Calculated properties

With r²SCAN+rVV10, we obtain for the band of the Si-N stretch of NH bonded to Al and Si (mixed with the skeletal bend at Si bonded to three C and N; one mode per cell) at the reacting site after the step N-H* + SiMe3(NMe2) → N-SiMe3* + HNMe2 on AlN(10-10), with one NH2 on each top Al and one H on each top N (0.9 nm² cell) (remark: not checked against measurements; the product may have lower forms) an IR intensity per cell with the field normal to the surface of 88 km/mol.
Calculations on solid W(C11H19N2)2(NtBu)O (C11H19N2 has SMILES CC(C)(C)c1cc(C(C)(C)C)[n-]n1) (molecular crystal, space group P-1, 2 formula units per primitive cell, hypothetical packing copied from the Mo analogue) with rev-vdW-DF2 (remark: this method missed its lab check on differences between like compounds; this functional's sublimation energies depend on the pseudopotentials) yield an E_sub (no ZPE or thermal corrections) of 160.5 kJ/mol, a latent heat of sublimation at 298 K, estimated by subtracting 2RT from the static energy of 155.5 kJ/mol, an E_coh (relative to isolated molecules at the in-crystal geometry) of 173.4 kJ/mol and an energy of the gas-phase optimised molecule relative to the isolated molecule in its crystal conformation of -12.9 kJ/mol.
Calculations on a 6-atom Nb cluster adsorbed on Si(111) whose top Si atoms each carry one CH3 (most stable structure located, not reacted with the substrate) with HSE06+D3(BJ)//r²SCAN+rVV10 (remark: the same calculation in r2SCAN+rVV10 missed its lab check; may include a change of the surface itself; rests on an intact structure that is metastable against reacting with the surface) yield an average binding energy per atom of the supported cluster, free-atom reference (positive = bound) of 3.75 eV and an E_4 + E_2 − E_N (adsorbed clusters, N the total number of atoms) of 5.80 eV.
With HSE06 on r²SCAN geometries, we obtain for a Zn atom (bonded to 4 O; 3.61 Å from the defect) at an O vacancy (charge 0; the missing O was bonded to 2 Ga and 1 Zn; nearest metals Ga at 1.7 Å, Zn at 1.7 Å, Ga at 2.4 Å, Ga at 3.2 Å and Ga at 3.5 Å) in amorphous Ga-Zn oxide (Ga:Zn = 2:1) (remark: such values missed their lab check; a learned potential made the glass) a ⁶⁷Zn C_Q of -17.8 MHz.
With optB88-vdW//rev-vdW-DF2, we obtain for atomic I adsorbed on Si-terminated tetragonal WSi2(112) precovered with 12.9 O per nm² (1.24 nm² cell) (remark: the same calculation in rev-vdW-DF2 missed its lab check on clean surfaces; the surface itself rearranges; may include a further rebuilding of the surface) an adsorption energy (negative values indicate binding) of -2.29 eV and an E_ads − E_ads(clean surface), positive if weaker of 0.47 eV.
With RPBE//rev-vdW-DF2, we obtain for CH3O(a) → HCHO(a) + H(a) on Ti5Si3(0001)-Si/Ti (remark: not checked against measurements; the program warned about an electronic state) a reaction energy with each species adsorbed separately of -0.51 eV.
With r²SCAN+rVV10, we obtain for GaN(10-10) with one F on each top Ga and one H on each top N, after 4.1 N per nm² are each replaced by 3 F (cell area 0.99 nm²) a number of back bonds broken in the simulation cell of 0.
With RPBE on rescaled r²SCAN geometries, we obtain for a freestanding (100) thin film (t = 5.01 nm) of iridium (Fm-3m, #225) (at 300 K, for charge transport in the [001] direction in a slab of 26 atomic planes) (remark: not checked against measurements) a ballistic conductance per unit width of 111 G₀/nm, an area-specific ballistic conductance G_bal/A of 1.70 ×10¹⁵ S/m², a specific ballistic conductance (G/A) divided by its bulk value of 0.844 and a σ/σ_bulk (same constant τ) of 0.715.